When vanadium (V, which isn't a vacancy) on Si's site in Si2CN4 (Aea2) is calculated with DFT (r2SCAN), the vanadium Bader net charge at a total defect charge of +1 is 2.09 e, the vanadium Bader net charge at a total defect charge of 0 is 1.97 e, the vanadium Bader net charge at a total defect charge of -1 is 1.78 e and the vanadium Bader net charge at a total defect charge of -2 is 1.47 e.